Simulation summary

tetragonal Cd5 O1 S4 (No. 82) was studied in r²SCAN+rVV10, where its dh equals 0.0 pC/N, its largest shear piezoelectric strain constant equals 18.9 pC/N and its maximum thickness-shear electromechanical coupling coefficient k² equals 9.09 %.
Within DFT-r2SCAN, monoclinic Ga2 Te3 (No. 9) is found to have a dh of 2.0 pC/N, a largest shear piezoelectric strain constant of 7.1 pC/N and a maximum thickness-shear electromechanical coupling coefficient k² of 0.5 %.